Computed values

Compound; Space group; Theory; Pr2O2Te–Pr2S2Te mixing energy (I4/mmm endmembers as reference) [meV/atom]
Pr2SOTe; F222, #22; SevenNet-l3i5 (machine-learned potential); 200.4